DFT results

W3S5Se, sheet, +1.5% uniaxial strain along a shortest lattice vector by GLLB-SC => mean electron mass 0.29 electron masses
InSe, isolated sheet, in-plane strain: -1.5%, biaxial by DFT (PBE) => mean electron mass 0.19 electron masses